First-principles data

## SnGeSe2 (P21/m), sheet, 2 layers
LDA results
average electron effective mass: 0.16 m_e

## Nb2Se3SBr4 (Cm, monoclinic)
rev-vdW-DF2 results
remark: doubtful
average electron effective mass: 1.38 m_e

## K2Al2ZrO6 (R-3m)
PBE results
average electron effective mass: 0.47 m_e

## In3Al2GaN6 (Cm, monoclinic)
PBE results
average electron effective mass: 0.13 m_e

## Al2ScGaN4 (Cm, monoclinic)
PBEsol results
average electron effective mass: 0.51 m_e

## BaPb3S4O12 (Pm, monoclinic)
optB88-vdW results
remark: doubtful
average electron effective mass: 1.07 m_e

## Mg2Ge3O8 (C2/m)
r²SCAN results
average electron effective mass: 0.34 m_e

## Ga4AlAs5 (Imm2, orthorhombic)
PBEsol results
average electron effective mass: 0.04 m_e

## rock-salt CdS (Fm-3m)
PBE results
remark: doubtful: the gap is so narrow that the bands may be inverted
average electron effective mass: 0.21 m_e
lab value: CdS (P63mc): electron mass = 0.2 m_e (at Γ)

## In4AlP3As2 (R3m)
PBE results
average electron effective mass: 0.07 m_e

## AlInN2 (R3m, rhombohedral)
r²SCAN results
average electron effective mass: 0.16 m_e

## ZrSSe (P3m1), sheet, 3 layers
rev-vdW-DF2 results
average electron effective mass: 0.43 m_e